DFT results

Li₂PbS₃ (space group Imm2) | DFT-PBEsol (remark: doubtful: two programs disagree under PBEsol) | hole mass (harmonic mean over directions) 0.785 m_e
Pb₃CdSe₄ (space group C2/m) | DFT-PBEsol (remark: without LO-TO splitting) | highest zone-center phonon 150 cm⁻¹
Ti₂N₂O (space group I4/mmm) | DFT-PBEsol (remark: without LO-TO splitting) | highest zone-center phonon 772 cm⁻¹
LuGaAl₂O₆ (space group R3m) | RS-DDH | theoretical band gap 5.6 eV
ordered CuIn₀.₅Ga₀.₅Te₂ (space group I-4), biaxial ε_∥ = +1.5%, (110) plane | DFT-PBEsol | volume 29 Å³ per atom
SrCa₂MgO₄ (space group Cmmm) | MACE-MPA-0 (machine-learned potential) (remark: doubtful: the cell and its end members may not have kept one structure) | energy of mixing from Ca3MgO4 and Sr3MgO4 in the Cmmm structure 3.380 meV/atom
Sr3STe2 (space group P-3m1) | PET-OMat-S (machine-learned potential) | formation energy -1.9 eV per atom
HfZr₂B₆ (space group P6/mmm) | DFT-PBEsol | elastic constant C33 458.8 GPa | elastic constant C44 272.2 GPa | Poisson's ratio (Hill average) 0.131 | longitudinal speed of sound in a polycrystal 8.621 km/s | transverse speed of sound in a polycrystal 5.620 km/s | elastic Debye temperature 852.4 K